Computed values

With rev-vdW-DF2, we obtain for the band of the symmetric C-H stretch of CH2 bonded to C and Si (one mode per cell) at the reacting site after the step O-H* + Si(nPr)Cl3 → O-Si(nPr)Cl2* + HCl on α-cristobalite SiO2(101) slab bearing 4.9 single silanols (≡Si-OH) per square nanometer of surface (computational cell 1.6 nm² in area) (remark: not checked against measurements; the product may have lower forms) a per-cell infrared absorption intensity for light polarized normal to the surface of 0.3 km/mol.

Calculations on the band of the Si-H stretch of SiH bonded to three Si (one mode per cell) at the reacting site after the step SiH2Cl2(g) → SiHCl2* + H* (at two bonded surface atoms (bare Ge and bare Ge)) on otherwise H-terminated Si(110) (computational cell 1.3 nm² in area) with DFT-PBEsol (remark: not checked against measurements; the product may have lower forms) yield a per-cell infrared absorption intensity for light polarized normal to the surface of 7.4 km/mol.